DFT-PBEsol predicts that Zn4IrCu in I4/mmm has a heat of formation of -0.17 eV per atom.
PET-MAD-S 1.6 (machine-learned potential) gives TaVW4Mo2 in P-4m2 a heat of formation of -0.09 eV per atom.